DFT results

1. dissociation of adsorbed BOH into adsorbed OH and B on Mo(111): optB88-vdW//rev-vdW-DF2 (remark: not checked against measurements) surface reaction energy ΔE, each adsorbate in its own cell -0.04 eV